Compound, Case, Functional, Shortest N-Ti bond length between adsorbate and surface [angstrom]
"atomic N adsorbed on bare TiN(111), ending in Ti", coverage of 1.08 nm⁻², rev-vdW-DF2, 1.93